rev-vdW-DF2 gives an adlayer of Me-amd on Al/Cu-terminated η2-CuAl(001) (axes b < c < a) (1.23 nm² cell, Me-amd: N,N'-dimethylacetamidinate) (remark: the surface itself rearranges; at best metastable in rev-vdW-DF2; may be far too high, as forms that rebuild the surface were set aside) a work function (4.9 per nm²) of 2.57 eV and a mean Bader charge per adsorbate (4.9 per nm²) of -0.88 e. rev-vdW-DF2 predicts that SiH3CH3* → SiH2CH3* + H* on Ni/Si-terminated NiSi(111) with 1.9 acac per nm² (1.54 nm² cell, acac: acetylacetonate) (remark: this method missed its lab check on clean surfaces' barriers; the clean surface's cell may differ in width; it binds differently on the clean surface) has an energy of the transition state less that on the clean surface, both relative to the gas of 0.04 eV. HSE06 hybrid DFT gives the Be_C–O_C complex in cubic diamond (carbon) (net spin 1 μB at charge +1 and 0 μB at charge 0) a mass-weighted displacement ΔQ between the charge states (+1/0) of 0.46 amu^½ Å and a largest displacement of an atom between the charge states (+1/0) of 0.09 Å. DD-PBE0 predicts that an O vacancy in amorphous InGaZnO4 (cooled at 3 K/ps) (31 sampled sites that can trap electrons, Fermi level at the conduction band minimum) (remark: a learned potential made the glass; not checked against measurements) has a share of sites whose stable charge is +2 of 23 %.